Calculated properties

Q: What does DFT-HSE06 give for a Br-for-Se substitution (next to 4 Cd) in ordered Mg0.2Cd0.8Se (I-4) (1 out of 15)?
A: The calculated widest DOS gap near the Fermi level E_F is 1.772 eV and the calculated occupied-unoccupied gap is 0.000 eV.

Q: What does r2SCAN0+SOC give for an Al-for-In substitution (site 1 of 5) in In5GaAs4Sb2 (Pmm2) (1 out of 10)?
A: The calculated widest DOS gap near the Fermi level E_F is 0.977 eV and the calculated occupied-unoccupied gap is 0.977 eV.